MoSTe (P6_3mc, hexagonal) by DFT-PBE (remark: doubtful: it includes the strain energy of another functional's geometry) -> E_form -0.49 eV per atom
HgCuPt2 (Fm-3m, cubic) by PET-MAD-S 1.6 (machine-learned potential) -> E_form 0.00 eV per atom